## V_O–2H complex near the Al2O3/GaN(0001) interface, Al2O3/GaN interface #1 (Ga-polar, (0001)), 1.1 Å on the amorphous Al2O3 side
HSE06 results
remark: one site in one model; includes a wider rearrangement of the stack; not checked against measurements
binding energy of 2 H relative to free atoms (positive = bound), in charge state +1 before and after: 4.22 eV

## an O vacancy with added 2 H near the interface of SiO2 on the polar faces of GaN, 2.5 Å into the amorphous SiO2 from interface 1, the Ga face, (0001), of GaN against SiO2
HSE06 results
remark: one site in one model; the defect moves or rebonds away from this site; not checked against measurements
binding energy of 2 H relative to free atoms (positive = bound), in charge state +2 before and after: 5.71 eV
energy gained on binding 2 isolated hydrogen atoms, Fermi level at mid-gap of GaN: 5.71 eV